{"formula": "Co2V2O7", "sg": "Fdd2, No. 43", "xc": "r2SCAN+U", "incompressibility [GPa]": 84}
{"formula": "ZnZrO3", "sg": "R3m, No. 160", "xc": "r²SCAN", "formation energy from the elements [eV/atom]": -2.75}
{"formula": "CsInSiO4", "sg": "R3, No. 146", "xc": "r2SCANh", "magnetic moment per atom [μB per atom]": 0.00}
{"formula": "MgNb2Si", "sg": "Pbcm, No. 57", "xc": "r²SCAN", "volume [Å3/atom]": 18.2}
{"formula": "K2Na7Sb3", "sg": "P63/mmc, No. 194", "xc": "HSEsol", "formation energy from the elements [eV/atom]": -0.51}
{"formula": "AlPO4", "sg": "I-43m", "experimental value": "AlPO4 (berlinite, P3121): bulk modulus = 36 GPa (single crystal, isothermal, pressure derivative assumed 4, static compression)", "xc": "r²SCAN", "incompressibility [GPa]": 83}
{"formula": "BiO2", "sg": "C2/c, No. 15", "xc": "G₀W₀@r2SCAN (with r2SCAN's spin-orbit coupling added)", "calculated direct bandgap Eg,dir (G0W0 with SOC) [eV]": 2.60, "calculated minimum direct gap minus fundamental gap from G0W0 with spin-orbit coupling [eV]": 0.09}
{"formula": "Sr4CoN3", "sg": "P-6m2, No. 187", "xc": "r²SCAN", "formation energy from the elements [eV/atom]": -0.46}
{"formula": "AgThNTe", "sg": "P4/nmm", "case": "(103) surface", "xc": "r²SCAN", "remark": "may be polar", "surface formation energy [J m-2]": 0.85}
{"formula": "Mo12Mn12C5", "sg": "F-43m", "xc": "r²SCAN", "volume [Å3/atom]": 12.7}
{"formula": "Ti2VMoTe5", "sg": "P21/m, No. 11", "xc": "r2SCAN+rVV10", "magnetic moment per atom [μB per atom]": 0.00}
{"formula": "Ti4MoNi3", "sg": "Cmcm", "xc": "GGA-PBEsol", "remark": "the magnetic order is undecided", "largest site-resolved magnetic moment [μB]": 0.16, "magnetization [T]": 0.02, "magnitude of the spin polarization at the Fermi level [%]": 4, "energy advantage of parallel spin alignment over the best alternative arrangement [meV per magnetic atom]": 0.0}
{"formula": "Ti7Si3", "sg": "Fmmm", "xc": "r²SCAN", "magnetic moment per atom [μB per atom]": 0.02}
{"formula": "Cu2PdGeO5", "sg": "P2/m", "xc": "r²SCAN", "formation energy from the elements [eV/atom]": -1.06}
{"formula": "Sc2CHF", "sg": "P-3m1, No. 164", "xc": "r2SCAN+rVV10", "incompressibility [GPa]": 112}
{"formula": "Ba3InN3", "sg": "P21/m", "xc": "r²SCAN", "largest site-resolved magnetic moment [μB]": 0.25, "magnetization [T]": 0.00, "magnitude of the spin polarization at the Fermi level [%]": 0.00, "energy advantage of parallel spin alignment over the best alternative arrangement [meV per magnetic atom]": -31.9}